First-principles data

When AlGa₂In₂Sb₅ in I4̄m2 is calculated with PET-OMAD-S (machine-learned potential), the ΔHf is -0.09 eV atom⁻¹.
When gallium orthovanadate (GaVO₄) in I4̄ is calculated with vdW-DF-C09 (remark: doubtful: it includes the strain energy of another functional's geometry), the ΔHf is -2.16 eV atom⁻¹.